Computed values

We ran revPBE on Si2CGe (P3m1) and found that its formation energy is 0.39 eV/atom.

When W3RuCN3 (P3m1) is calculated with SevenNet-l3i5 (machine-learned potential), the formation energy is -0.02 eV/atom.

We ran DFT-LDA on ordered Sn0.375Ge0.625Se0.875Te0.125 (Pm) and found that its formation energy is -0.23 eV/atom.

When Mn4Rh2C (Fd-3m) is calculated with GGA-PBE, the formation energy is 0.09 eV/atom.